formula	space group	method	result
CaCu3Sn2	C2/m	r2SCAN	field gradient Vzz (Ca) -1.42 ×10²¹ V/m²; field gradient's asymmetry (Ca) 0.28; quadrupole coupling size (Ca) 1.40 MHz; highest NQR line (Ca) 0.297 MHz
Os₂ThSi₂	I4/mmm	r2SCAN	mean Bader basin volume (Th) 20.4 Å³; mean Bader basin volume (Os) 21.0 Å³; mean Bader basin volume (Si) 12.4 Å³
K2AgPu3O12	R-3m	r²SCAN+U	mean Bader basin volume (K) 21.0 Å³; mean Bader basin volume (Ag) 18.8 Å³; mean Bader basin volume (Pu) 13.1 Å³; mean Bader basin volume (O) 15.4 Å³
TiNa₂GeS₅	Cmc2₁	r2SCAN	electron mass (along a) 0.83 m_e; electron mass (along c) 9.1 m_e